Calculated properties

At the HSE06 (partly with r2SCAN force constants) + T-matrix level, a substitutional antimony impurity at the gallium site in IGZO (ZnInGaO4) (R3m) (ordered model, q = +2) (remark: not checked against measurements; the defect's scattering is probably a little low; a charged defect's resonance can depend on the cell's size; the real, disordered material conducts heat much less well) shows a lowest phonon resonance frequency (sharp or broad resonance) in the scattering phase shifts of 4.1 THz.
At the DFT-r2SCAN level, As on Ga's site with added H near the interface of Al2O3 on cation-terminated In0.5Ga0.5As(001) (interface 1 (cation-terminated upper (001) face of In0.5Ga0.5As under Al2O3), 0.6 Å into In0.5Ga0.5As) (remark: one site in one model; a metastable level in HSE06; the passivant doesn't stay bonded at the defect; the same calculation in HSE06 missed its lab check) shows a +3/+2 trap level above the In0.5Ga0.5As valence band edge of 0.04 eV.
At the DFT-HSE06 level, Li on Ga's site next to Zr on Ga's site in β-Ga2O3 (C2/m) (in its lowest form at each charge) (remark: the supercell may bias an open shell's anisotropy; not checked against measurements) shows a slope of the defect formation energy versus biaxial strain in the (001) plane (tensile positive) for charge state 0 of -193 meV/% and a ∂E_form/∂ε for [100] uniaxial loading with free lateral relaxation, tensile strain positive, charge 0 of -65 meV/%.
At the DFT-HSE06 level, Cr on Ta's site in Aurivillius-phase SrBi2Ta2O9 (Cmc21) shows a closest chromium–oxygen distance, charge state +1 of 1.61 Å, an off-center displacement of Cr (charge state +1) of 0.23 Å, a closest chromium–oxygen distance, charge state 0 of 1.59 Å, an off-center displacement of Cr (charge state 0) of 0.13 Å, a closest chromium–oxygen distance, charge state -1 of 1.73 Å and an off-center displacement of Cr (charge state -1) of 0.02 Å.
At the RPBE//r2SCAN+rVV10 level, the reaction Si-H* + SiH(NMe2)3 → Si-NMe2* + SiH2(NMe2)2 (ligand's swap with surface hydrogen) on Si(100)-(2×1):H (one H per dimer atom) (computational cell spanning 1.18 nm^2) (remark: not checked against measurements) shows a ΔE_ads of the pre-reaction complex (negative when bound) of 0.41 eV, a reaction energy from separated reactants to separated products of 0.29 eV, a ΔE_rxn from separated reactants to products still adsorbed on the surface of 0.69 eV and an energy cost of releasing the product molecule from the surface into the gas phase of -0.39 eV.
At the harmonic transition-state theory on rev-vdW-DF2 level, the reaction N2* → 2 N* on Si-terminated NbSi2(10-12) precovered with 5.9 N per nm² (1.53 nm² cell) (remark: this method missed its lab check on clean surfaces' barriers; the surface itself rearranges; counts from the reactant's rearranged layer) shows a log10 of the unblocked reaction probability per gas-surface encounter at 300 °C (no blocking by the layer) of -8.8.
According to HSEsol, C on Al's site next to a vacancy of Al in alpha-Al2O3 (R-3c) (in its lowest form at each charge) (remark: not checked against measurements) has a charge-state -2 relaxation volume, Fermi level pinned to the valence band edge of 5.4 Å3, a relaxation volume for q = -2, EF at the CBM of -10.4 Å3, a ∂E^f/∂ε_biax, (001) plane, tensile ε > 0, q = -2, EF = VBM of -168 meV/% and a ∂E_form/∂ε for [100] uniaxial loading with free lateral relaxation, tensile strain positive, charge -2, Fermi energy at the VBM of -59 meV/%.
According to r2SCAN-D4/SMD//B3LYP-D4 with no outer waters, the aqueous-phase reaction [Hf(OH)2(H2O)6]²⁺ + C6H6O2 → [Hf(C6H4O2)(H2O)6]²⁺ + 2 H2O (ligand, in any protonation state: catecholate) (remark: not checked against measurements, and ωB97M-V/SMD's mean absolute error on binding constants is 9.3 log units) has a log K value for the reaction at 25 °C of 4.8.
According to LAK on r2SCAN geometries, Ga-site-doped InGaZnO4 (R3m, B/(B + Ga) = 6.25 at.%, N_B = 7.7×10²⁰ cm⁻³) (crystalline, Ga and Zn in distinct layers, ordered neutral dopants, lattice constants fixed at pristine r2SCAN values, dopant site symmetry m, SOC neglected) (remark: not checked against measurements) has a host-band free-carrier count per dopant of 0.00.
According to ωB97M-V/C-PCM//B3LYP-D4, the aqueous cleavage of the Si-O bond of SiH(SiH3)2-OH (a cluster model of silicon) by acid hydrolysis with H3O⁺ (3 further explicit waters, etchant at 1 mol/L, associative path) (remark: this method missed its lab check; the change with temperature is unreliable; probably too high, as the hydronium must stay beside the bond) has a decadic logarithm of the Eyring–Polanyi rate per bond in s⁻¹ at 80 °C with etchant at 1 mol dm⁻³ of 3.9 and a decadic logarithm of the Eyring–Polanyi rate per bond in s⁻¹ at 160 °C with etchant at 1 mol dm⁻³ of 3.9.
According to r2SCAN+rVV10, zinc-blende Al0.67Sc0.33N co-doped with 8.33% Si on the cation sublattice and 8.33% C on the anion sublattice (zero stress, one Al28Sc16Si4C4N44 special quasirandom structure (SQS)) has a crystal volume per cation-sublattice site of 23.22 Å3.
According to dielectric-dependent range-separated hybrid r2SCAN, Ti on Mo's site in free-standing monolayer MoSSe (Janus 2H) has a thermodynamically stable charge state with the Fermi level at mid-gap of -1 e, a highest accessible stable charge state q of 1 e and a lowest stable charge state of -2 e.
According to detailed balance with unit sticking on RPBE//rev-vdW-DF2, AlHCl2 adspecies on the Al termination of Ni2Al3(10-11) (remark: the same calculation in rev-vdW-DF2 missed its lab check on binding energies) has a log₁₀ of the desorption rate coefficient in s⁻¹ at 200 °C of -0.4, a log₁₀ of the desorption rate coefficient in s⁻¹ at 300 °C of 2.6 and a log₁₀ of the desorption rate coefficient in s⁻¹ at 400 °C of 4.7.
According to DFT-PBEsol, zinc blende Al0.75Sc0.25N with As on 2.08% of the anion sites (stress-free, one quasi-random Al36Sc12N47As cell) (remark: not checked against measurements) has an energy referenced to the wurtzite polymorph of 94.9 meV per formula unit.
At the r2SCAN molecular dynamics level, one impact of a neutral 50 eV Ar atom on (2×1) O overlayer of 0.5 ML coverage on Mo(110), O in threefold hollows (incident at 30° from the normal, on a line that passes 0.18 Å from Mo at the top and 1.82 Å from O 1.1 Å above the top, slab at 0 K, at the moment of the greatest force on the projectile) (remark: one trajectory, not a mean) shows a force on the incident particle of 124.5 eV/Å, a projectile–Mo nearest-neighbor distance of 1.36 Å, a projectile depth coordinate measured from the host's highest atom (positive into the solid) of -1.14 Å and an E_kin,proj of 5.48 eV.
According to PBEsol ΔSCF on r2SCAN+rVV10 geometries, a surface N atom (bonded to 2 Si, and to Si of the adsorbate; level with the adsorbate-free surface's top heavy atom; one of 2 alike) beside reacted SiCl4 (split into Cl2Si (on N) and 2 × Cl (on Si)) on bare β-Si3N4(10-10) (coverage 0.76 per nm²) (remark: its lab check passed, but had no case like this; other products may be lower) has a N 1s core-level binding energy (CLBE, from the surface's pre-adsorption vacuum level, aligned to one measured peak) of 403.56 eV and a ΔBE(N 1s) vs. the substrate peak of -0.10 eV.